Calculated properties

Q: What does harmonic transition-state theory on rev-vdW-DF2 give for cyclo[CCCHCHCHCH]* → cyclo[CCCCHCHCH]* + H* on Rh(100) (remark: this method missed its lab check on barriers)?
A: The decadic logarithm of the forward rate coefficient in s⁻¹ at 200 °C is -1.6, the decadic logarithm of the forward rate coefficient in s⁻¹ at 300 °C is 1.1, the decadic logarithm of the forward rate coefficient in s⁻¹ at 400 °C is 2.9 and the base-10 logarithm of the per-site reverse rate constant in s⁻¹ at 300 °C and unit coverages is 9.5.

Q: What does harmonic transition-state theory on rev-vdW-DF2 give for Si3H8* scission to SiH3SiHSiH3* + H* over Ni-terminated δ-phase Ni2Si (100) (lattice axes b < a < c) carrying 2.9 preadsorbed PF3 per nm² (simulation cell of 1.05 nm² in the surface plane) (remark: this method missed its lab check on clean surfaces' barriers; the layer rearranges into a higher form than its reference, and a lower one may exist; an adsorbate has partly split; it may split as it lands)?
A: The decadic logarithm of the forward rate coefficient in s⁻¹ at 200 °C is 12.4, the decadic logarithm of the forward rate coefficient in s⁻¹ at 300 °C is 12.5 and the decadic logarithm of the forward rate coefficient in s⁻¹ at 400 °C is 12.7.

Task: estimate the harmonic transition-state theory on rev-vdW-DF2 result for the forward step from cyclo[CCH2CH2CHCHCH2CH2CH]* to cyclo[CCH2CHCHCHCH2CH2CH]* + H* on the Al/Cu-terminated (101) surface of θ-CuAl2 (remark: this method missed its lab check on barriers).
Answer: decadic logarithm of the forward rate coefficient in s⁻¹ at 200 °C 3.9, decadic logarithm of the forward rate coefficient in s⁻¹ at 300 °C 5.3, decadic logarithm of the forward rate coefficient in s⁻¹ at 400 °C 6.3 and base-10 logarithm of the per-site reverse rate constant in s⁻¹ at 300 °C and unit coverages 5.5

Task: estimate the harmonic transition-state theory on optB88-vdW//rev-vdW-DF2 result for the dissociation step *Al(C2H5)3I → *Al(C2H5)2I + *C2H5 on the (111) facet of Al3Sc terminated by both Al and Sc (remark: the same calculation in rev-vdW-DF2 missed its lab check on barriers; the barrier may be far too high, as the top wasn't joined to the reactant; no saddle, as the path falls straight to the products).
Answer: decadic logarithm of the forward rate coefficient in s⁻¹ at 200 °C 5.6, decadic logarithm of the forward rate coefficient in s⁻¹ at 300 °C 6.6 and decadic logarithm of the forward rate coefficient in s⁻¹ at 400 °C 7.3

Q: What does harmonic transition-state theory on rev-vdW-DF2 give for the reaction HfCpNCl* → HfNCl* + (Cp)* on Hf/N-terminated HfN(100) (remark: this method missed its lab check on barriers; the saddle has no imaginary mode on a rigid slab; close to its periodic image, so may depend on the cell's size; the barrier may be too low, as DFT didn't follow the whole path; DFT didn't follow the whole path)?
A: The decadic logarithm of the forward rate coefficient in s⁻¹ at 200 °C is -2.3, the decadic logarithm of the forward rate coefficient in s⁻¹ at 300 °C is 0.4, the decadic logarithm of the forward rate coefficient in s⁻¹ at 400 °C is 2.3 and the base-10 logarithm of the per-site reverse rate constant in s⁻¹ at 300 °C and unit coverages is 3.8.

Task: estimate the harmonic transition-state theory on optB88-vdW//rev-vdW-DF2 result for N2H4* → 2 NH2* on CH3-precovered Ru(0001) (5.9 CH3/nm²) (simulation cell of 1.02 nm² in the surface plane) (remark: the same calculation in rev-vdW-DF2 missed its lab check on clean surfaces' barriers).
Answer: decadic logarithm of the forward rate coefficient in s⁻¹ at 200 °C 11.3, decadic logarithm of the forward rate coefficient in s⁻¹ at 300 °C 11.6, decadic logarithm of the forward rate coefficient in s⁻¹ at 400 °C 11.8 and base-10 logarithm of the per-site reverse rate constant in s⁻¹ at 300 °C and unit coverages -5.0

Task: estimate the harmonic transition-state theory on r²SCAN+rVV10//rev-vdW-DF2 result for the Al–I scission step Al(CH3CH(CH2)CH3)2I* → Al(CH3CH(CH2)CH3)2* + I* on the Al-terminated D023 ZrAl3(110) slab (remark: the same calculation in rev-vdW-DF2 missed its lab check on barriers).
Answer: decadic logarithm of the forward rate coefficient in s⁻¹ at 200 °C 6.9, decadic logarithm of the forward rate coefficient in s⁻¹ at 300 °C 8.1, decadic logarithm of the forward rate coefficient in s⁻¹ at 400 °C 8.9, base-10 logarithm of the per-site reverse rate constant in s⁻¹ at 300 °C and unit coverages 4.5 and base-10 logarithm of the reactive sticking coefficient at 300 °C 0.0

Task: estimate the harmonic transition-state theory on optB88-vdW//rev-vdW-DF2 result for CH3OH(ads) → CH2OH(ads) + H(ads) on Mo(321) at a (CH3)3CN precoverage of 3.0 nm⁻² (simulation cell of 1.67 nm² in the surface plane) (remark: the same calculation in rev-vdW-DF2 missed its lab check on clean surfaces' barriers; the layer has a lower arrangement that the search missed; the layer rearranges into a higher form than its reference, and a lower one may exist; the search may have missed a lower arrangement of the layer).
Answer: decadic logarithm of the forward rate coefficient in s⁻¹ at 200 °C 4.2, decadic logarithm of the forward rate coefficient in s⁻¹ at 300 °C 5.7, decadic logarithm of the forward rate coefficient in s⁻¹ at 400 °C 6.7 and base-10 logarithm of the per-site reverse rate constant in s⁻¹ at 300 °C and unit coverages -1.4

Q: What does harmonic transition-state theory on r²SCAN+rVV10//rev-vdW-DF2 give for the surface reaction Ir(CH2CHCH2)3(ads) + O(ads) → Ir(CH2CHCH2)2(ads) + CH2CH(CH2)O(ads) on Ir(100) (remark: the same calculation in rev-vdW-DF2 missed its lab check on barriers; only an estimate, as no saddle converged)?
A: The log10 of the forward rate constant in site⁻¹ s⁻¹ at 200 °C and unit coverages is 8.3, the log10 of the forward rate constant in site⁻¹ s⁻¹ at 300 °C and unit coverages is 9.1, the log10 of the forward rate constant in site⁻¹ s⁻¹ at 400 °C and unit coverages is 9.6 and the base-10 logarithm of the per-site reverse rate constant in s⁻¹ at 300 °C and unit coverages is -26.8.

Task: estimate the harmonic transition-state theory on optB88-vdW//rev-vdW-DF2 result for the reaction Ti(N(CH3)2)2Cl2* → Ti(N(CH3)2)Cl2* + N(CH3)2* on Si/Ti-terminated C54-TiSi2(131) (axes a < b < c) (remark: the same calculation in rev-vdW-DF2 missed its lab check on barriers; it probably has a faster way to split).
Answer: decadic logarithm of the forward rate coefficient in s⁻¹ at 200 °C 8.0, decadic logarithm of the forward rate coefficient in s⁻¹ at 300 °C 8.8, decadic logarithm of the forward rate coefficient in s⁻¹ at 400 °C 9.4, base-10 logarithm of the per-site reverse rate constant in s⁻¹ at 300 °C and unit coverages -1.8 and base-10 logarithm of the reactive sticking coefficient at 300 °C 0.0

Task: estimate the harmonic transition-state theory on RPBE//rev-vdW-DF2 result for the reaction SiHCl3* → SiCl3* + H* on Si-terminated IrSi(011) (axes b < a < c) precovered with 3.8 PF3 per nm² (simulation cell of 1.57 nm² in the surface plane) (remark: may be too fast, as any rise to the separated fragments isn't counted; the reactant is unbound in this method, so this means little).
Answer: decadic logarithm of the forward rate coefficient in s⁻¹ at 200 °C -3.0, decadic logarithm of the forward rate coefficient in s⁻¹ at 300 °C -0.6 and decadic logarithm of the forward rate coefficient in s⁻¹ at 400 °C 1.2

Task: estimate the harmonic transition-state theory on rev-vdW-DF2 result for the reaction SiHF* → SiF* + H* on Si-terminated Mo5Si3(110) (remark: this method missed its lab check on barriers; the barrier may be too low, as DFT didn't follow the whole path).
Answer: decadic logarithm of the forward rate coefficient in s⁻¹ at 200 °C 6.7, decadic logarithm of the forward rate coefficient in s⁻¹ at 300 °C 7.7, decadic logarithm of the forward rate coefficient in s⁻¹ at 400 °C 8.4 and base-10 logarithm of the per-site reverse rate constant in s⁻¹ at 300 °C and unit coverages 6.0

Task: estimate the harmonic transition-state theory on optB88-vdW//rev-vdW-DF2 result for MoI2* + H* → MoI* + HI* over the Mo/Si-terminated (110) face of tetragonal MoSi2 (remark: the same calculation in rev-vdW-DF2 missed its lab check on barriers; a lower path, on which other bonds change too, may exist).
Answer: log10 of the forward rate constant in site⁻¹ s⁻¹ at 200 °C and unit coverages -8.2, log10 of the forward rate constant in site⁻¹ s⁻¹ at 300 °C and unit coverages -4.5, log10 of the forward rate constant in site⁻¹ s⁻¹ at 400 °C and unit coverages -1.9 and base-10 logarithm of the per-site reverse rate constant in s⁻¹ at 300 °C and unit coverages 11.8

Q: What does harmonic transition-state theory on rev-vdW-DF2 give for the reaction SiH(CH3)2* → SiHCH3* + CH3* on Pt(111) (remark: this method missed its lab check on barriers; an earlier saddle may be higher; a reactant or product has no intact minimum; further bonds break past the saddle)?
A: The decadic logarithm of the forward rate coefficient in s⁻¹ at 200 °C is 11.2, the decadic logarithm of the forward rate coefficient in s⁻¹ at 300 °C is 11.3 and the decadic logarithm of the forward rate coefficient in s⁻¹ at 400 °C is 11.3.

Q: What does harmonic transition-state theory on RPBE//rev-vdW-DF2 give for Cl elimination from adsorbed MoCl4 to adsorbed MoCl3 on Si-terminated Mo3Si(110) already carrying 7.4 Cl/nm² (simulation cell of 1.35 nm² in the surface plane) (remark: the layer rearranges into a higher form than its reference, and a lower one may exist; may be too fast, as any rise to the separated fragments isn't counted; the reactant is unbound in this method, so this means little)?
A: The decadic logarithm of the forward rate coefficient in s⁻¹ at 200 °C is 8.9, the decadic logarithm of the forward rate coefficient in s⁻¹ at 300 °C is 9.5 and the decadic logarithm of the forward rate coefficient in s⁻¹ at 400 °C is 9.9.

Task: estimate the harmonic transition-state theory on rev-vdW-DF2 result for the reaction Al(N(CH3)2)3* → Al(N(CH3)2)2* + N(CH3)2* on Al-terminated RuAl(100) precovered with 2.5 (Cp) per nm² (simulation cell of 1.61 nm² in the surface plane) (remark: this method missed its lab check on clean surfaces' barriers; may be too fast, as any rise to the separated fragments isn't counted).
Answer: decadic logarithm of the forward rate coefficient in s⁻¹ at 200 °C 5.8, decadic logarithm of the forward rate coefficient in s⁻¹ at 300 °C 7.4 and decadic logarithm of the forward rate coefficient in s⁻¹ at 400 °C 8.5

Q: What does harmonic transition-state theory on rev-vdW-DF2 give for SiH3N(CH3)2* → N(CH3)2* + SiH3* on Si-terminated TaSi2(10-12) with 7.9 CH3 nm⁻² preadsorbed (simulation cell of 1.53 nm² in the surface plane) (remark: this method missed its lab check on clean surfaces' barriers; the surface itself rearranges; an adsorbed state may be short-lived; it may split as it lands; the layer has a lower arrangement that the search missed; the saddle has no imaginary mode on a rigid slab; the layer rearranges into a higher form than its reference, and a lower one may exist; may be too fast, as any rise to the separated fragments isn't counted)?
A: The decadic logarithm of the forward rate coefficient in s⁻¹ at 200 °C is -5.2, the decadic logarithm of the forward rate coefficient in s⁻¹ at 300 °C is -2.6 and the decadic logarithm of the forward rate coefficient in s⁻¹ at 400 °C is -0.9.

Task: estimate the harmonic transition-state theory on rev-vdW-DF2 result for the reaction H2* + Cl* → HCl* + H* on Ru/Si-terminated CsCl-type RuSi(110) precovered with 8.2 Cl per nm² (0.97 nm² cell) (remark: this method missed its lab check on clean surfaces' barriers; the layer rearranges into a higher form than its reference, and a lower one may exist; the surface itself rearranges; the layer has a lower arrangement that the search missed; the search may have missed a lower arrangement of the layer).
Answer: log10 of the forward rate constant in site⁻¹ s⁻¹ at 200 °C and unit coverages 3.0, log10 of the forward rate constant in site⁻¹ s⁻¹ at 300 °C and unit coverages 4.7 and log10 of the forward rate constant in site⁻¹ s⁻¹ at 400 °C and unit coverages 5.9

Q: What does harmonic transition-state theory on RPBE//rev-vdW-DF2 give for the reaction TiCpCl3* → Ti(cyclo[CCHCHCHCH])Cl3* + H* on Al-terminated γ-TiAl(110) precovered with 5.8 C2H5 per nm² (simulation cell of 1.37 nm² in the surface plane) (remark: the surface itself rearranges; may include a further rebuilding of the surface; may be too fast, as any rise to the separated fragments isn't counted; the reactant is unbound in this method, so this means little)?
A: The decadic logarithm of the forward rate coefficient in s⁻¹ at 200 °C is -33.3, the decadic logarithm of the forward rate coefficient in s⁻¹ at 300 °C is -25.4 and the decadic logarithm of the forward rate coefficient in s⁻¹ at 400 °C is -19.8.

Task: estimate the harmonic transition-state theory on optB88-vdW//rev-vdW-DF2 result for the reaction SiHCl3* → SiCl3* + H* on Si-terminated NbSi2(10-12) precovered with 3.9 N(CH3)2 per nm² (1.53 nm² cell) (remark: the same calculation in rev-vdW-DF2 missed its lab check on clean surfaces' barriers; the surface itself rearranges; the barrier may be too low, as DFT didn't follow the whole path; may be too fast, as any rise to the separated fragments isn't counted).
Answer: decadic logarithm of the forward rate coefficient in s⁻¹ at 200 °C 4.2, decadic logarithm of the forward rate coefficient in s⁻¹ at 300 °C 5.6, decadic logarithm of the forward rate coefficient in s⁻¹ at 400 °C 6.7 and log10 of the reactive sticking probability at 300 °C, assuming no blocking by the layer -5.9

Task: estimate the harmonic transition-state theory on optB88-vdW//rev-vdW-DF2 result for the reaction CH3N(CH3)CH2CH2N* → CH3N(CH2)CH2CH2N* + H* on Al-terminated Ni2Al3(10-11) (remark: the same calculation in rev-vdW-DF2 missed its lab check on barriers).
Answer: decadic logarithm of the forward rate coefficient in s⁻¹ at 200 °C -0.4, decadic logarithm of the forward rate coefficient in s⁻¹ at 300 °C 1.9, decadic logarithm of the forward rate coefficient in s⁻¹ at 400 °C 3.6 and base-10 logarithm of the per-site reverse rate constant in s⁻¹ at 300 °C and unit coverages -4.9

Q: What does harmonic transition-state theory on r²SCAN+rVV10//rev-vdW-DF2 give for CH3CHCH2(ads) → CH3CHCH(ads) + H(ads) on Al-terminated NiAl(100) (remark: the same calculation in rev-vdW-DF2 missed its lab check on barriers)?
A: The decadic logarithm of the forward rate coefficient in s⁻¹ at 200 °C is 1.5, the decadic logarithm of the forward rate coefficient in s⁻¹ at 300 °C is 3.6, the decadic logarithm of the forward rate coefficient in s⁻¹ at 400 °C is 5.1, the base-10 logarithm of the per-site reverse rate constant in s⁻¹ at 300 °C and unit coverages is 3.6 and the base-10 logarithm of the reactive sticking coefficient at 300 °C is 0.0.

Task: estimate the harmonic transition-state theory on rev-vdW-DF2 result for the reaction Co(iPr-dad)2* → Co(iPr-dad)* + iPr-dad* on Co/Si-terminated CoSi2(110) (iPr-dad: 1,4-diisopropyl-1,4-diazabutadiene) (remark: this method missed its lab check on barriers).
Answer: decadic logarithm of the forward rate coefficient in s⁻¹ at 200 °C 5.1, decadic logarithm of the forward rate coefficient in s⁻¹ at 300 °C 6.2, decadic logarithm of the forward rate coefficient in s⁻¹ at 400 °C 6.9, base-10 logarithm of the per-site reverse rate constant in s⁻¹ at 300 °C and unit coverages -27.6 and base-10 logarithm of the reactive sticking coefficient at 300 °C -0.7

Q: What does harmonic transition-state theory on r²SCAN+rVV10//rev-vdW-DF2 give for the reaction Sc(Me-amd)3* → Sc(CH3NC(CH3)NCH2)(Me-amd)2* + H* on Sc/Si-terminated ScSi(010) (axes c < a < b) (Me-amd: N,N'-dimethylacetamidinate) (remark: the same calculation in rev-vdW-DF2 missed its lab check on barriers)?
A: The decadic logarithm of the forward rate coefficient in s⁻¹ at 200 °C is 2.7, the decadic logarithm of the forward rate coefficient in s⁻¹ at 300 °C is 4.6, the decadic logarithm of the forward rate coefficient in s⁻¹ at 400 °C is 6.0, the base-10 logarithm of the per-site reverse rate constant in s⁻¹ at 300 °C and unit coverages is 3.1 and the base-10 logarithm of the reactive sticking coefficient at 300 °C is 0.0.